1. Co3Cu (Pmmn): PBEsol volume per atom 11 Å³/atom
2. PdGeS3 (Cmc2_1), freestanding sheet, 3 ML: r2SCAN+rVV10 (remark: doubtful: the cell may not be fully relaxed) ionization potential (IP) 5.6 eV
3. Fe4IrCoGe2 (P-4m2): PBEsol near-Fermi-level density of states (DOS, window half-width ≈ 0.4 eV) 0.656 states/eV per atom, spin polarization near EF -18.54 %, maximum site-projected spin moment 2.732 Bohr magnetons
4. Co3RuAg6Cu6 (Pm): PBEsol density ρ 10.10 g cm⁻³, average nearest-neighbour interatomic distance 2.600 Å, unit cell dimension a 4.638 Å, unit-cell parameter b 2.657 Å, unit cell dimension c 17.50 Å, angle β between the conventional lattice vectors a and c 95.05 degrees
5. Ni2ZnSn3Pb (Cm): r2SCAN near-Fermi-level density of states (DOS, window half-width ≈ 0.4 eV) 0.382 states/eV per atom, ΔH_mix relative to Ni2ZnSn4 (R-3m) and Ni2ZnPb4 (R-3m) 10.97 meV/atom
6. BaSrCuGe(11-20) surface (R3m), d_slab = 6.5 Å: HSE06 near-Fermi-level density of states (DOS, window half-width ≈ 0.2 eV) 0.456 states/eV per atom
7. TaNb4Se2S2 (C2/m), Br_S, substitution level 1/6: r2SCAN substitution energy 2.2 eV
8. ZrPt2Si2 (P4/nmm): r2SCAN-L near-Fermi-level density of states (DOS, window half-width ≈ 0.2 eV) 0.428 states/eV per atom
9. D022 Pd3In, W_Pd (site 2 of 2), substitution level 1/24: HSE06 (remark: doubtful: it includes the strain energy of another functional's geometry) substitution energy 2.7 eV
10. Si3Ge2C3 (C2): r2SCAN calculated electronic band gap 0.5 eV
11. Pu2Pd2In(100) surface (P4/mbm), d_slab = 3.7 Å: PBEsol (remark: not the ground state) surface energy per unit area 1.3 J/m^2
12. HfCoSn (P-62c), neutral Sn-on-Co antisite (10-fold site), 36-atom cell, from the pure elements: HSE06 (remark: doubtful: it includes the strain energy of another functional's geometry) formation enthalpy 1.4 eV
13. ScPd7Ge2(100) surface (I4/mmm), d_slab = 6.0 Å: PBEsol WF 4.6 eV
14. Rh2Pt (P-3m1), Ir_Pt, substitution level 1/9: r2SCAN+SOC (remark: doubtful: it includes the strain energy of another functional's geometry) substitution energy 0.1 eV
15. HfBiTe (R-3m), freestanding sheet, 1 monolayer: mBEEF near-Fermi-level density of states (DOS, window half-width ≈ 0.2 eV) 0.454 states/eV per atom
16. WMo2SnS8 (P3m1), neutral O interstitial, 36-atom cell, from the pure elements: PBEsol (remark: doubtful: it includes the strain energy of another functional's geometry) formation enthalpy -0.5 eV